DFT results

r²SCAN gives Al<sub>2</sub>Pt<sub>8</sub>Mn [C2/m, No. 12] an average Bader charge of Mn of 1.10 e, an average Bader charge of Pt of -0.70 e and an average Bader charge of Al of 2.23 e.

r²SCAN gives Al<sub>4</sub>GaMg [Cmmm, No. 65] an average Bader charge of Mg of 1.56 e, an average Bader charge of Ga of -1.10 e and an average Bader charge of Al of -0.12 e.

r2SCAN+rVV10 predicts that K4AuOBr [Cmcm] has an average Bader charge of K of 0.79 e, an average Bader charge of Au of -0.83 e, an average Bader charge of O of -1.49 e and an average Bader charge of Br of -0.85 e.

r²SCAN predicts that Na<sub>3</sub>K<sub>3</sub>N<sub>2</sub>O<sub>8</sub> [Pbcn, No. 60] has an average Bader charge of K of 0.85 e, an average Bader charge of Na of 0.88 e, an average Bader charge of N of 0.83 e and an average Bader charge of O of -0.86 e.

r²SCAN gives AuGa8 [I4/mmm] an average Bader charge of Au of -0.77 e and an average Bader charge of Ga of 0.10 e.

r2SCAN+rVV10 predicts that SnSr<sub>4</sub>S<sub>5</sub> [I4, No. 79] has an average Bader charge of Sr of 1.52 e, an average Bader charge of Sn of 1.01 e and an average Bader charge of S of -1.42 e.

r2SCAN+U+rVV10 predicts that rubidium lithium manganese bromide (Rb4LiMn3Br12) [Im-3m, #229] has an average Bader charge of Rb of 0.87 e, an average Bader charge of Li of 0.91 e, an average Bader charge of Mn of 1.39 e and an average Bader charge of Br of -0.72 e.

r²SCAN predicts that AuNi<sub>2</sub>Y<sub>2</sub> [Cmmm, No. 65] has an average Bader charge of Y of 1.66 e, an average Bader charge of Ni of -0.94 e and an average Bader charge of Au of -1.46 e.